DFT results

* OH-terminated amorphous SiO2 (4.1 OH nm⁻²), reaction O-H* + HfCp(NMe2)3 → O-Hf(C5H5)(NMe2)2* + HNMe2 (HfCp(NMe2)3 = (cyclopentadienyl)tris(dimethylamido)hafnium) at a full inhibitor layer of pivalic acid (bound by tBuCOOH + OH* → C5H9O2* + H2O; 2.8 per nm²), less one molecule per cell,, lateral cell area: 1.45 nm²: r²SCAN+rVV10 (remark: not checked against measurements; an unconfirmed saddle; one patch of a glass that a learned potential made; the slab has a lower form) ΔETS (vs. separated reactants) -0.26 eV, activation barrier relative to the adsorbed state 0.75 eV, shift of the transition-state energy by the inhibitor, inhibited less uninhibited surface, each at its best site 1.33 eV